r²SCAN predicts that an O atom (bonded to 4 Zn at 1.94 to 2.11 Å) in non-crystalline InGaZnO4 (melt-quench model no. 2, without defects) (remark: such values missed their lab check; a learned potential made the glass) has a ¹⁷O quadrupolar coupling constant C_Q of 1.69 MHz and an asymmetry parameter η of the electric field gradient tensor of 0.78.